We ran HSE on CsCo2InCl8 [R-3, rhombohedral] and found that its calculated band gap Eg is 3.74 eV.

When ScPdGe [P-62m, hexagonal] is calculated with r²SCAN, the real part of the relative permittivity at 633 nm is 4.7 and the imaginary dielectric function ε2(633 nm) is 17.

When Cs2RbNpF8 [I-4m2, tetragonal] is calculated with r2SCAN+U, the saturation magnetic polarisation Js is 0.092 T.

When L21 Ru2CrSi is calculated with r²SCAN, the bulk modulus B0 is 273 GPa.